Calculated properties

CdBe<sub>7</sub>S<sub>5</sub>Se<sub>3</sub> in P3m1, no. 156 by SevenNet-0 (machine-learned potential) → single-crystal elastic constant C44 28.44 GPa, Poisson's ratio (Voigt–Reuss–Hill average) 0.293, isotropic aggregate V<sub>P</sub> 5.750 km/s, shear sound speed (polycrystalline) 3.109 km/s, Debye temperature from elastic constants 403.8 K